orthorhombic BaSrCaONF (Pnma, orthorhombic); HSE06; calculated least direct gap 2.74 eV; calculated band gap with spin-orbit coupling 2.70 eV; density 4.80 g/cm³; energy above competing phases 69 meV/atom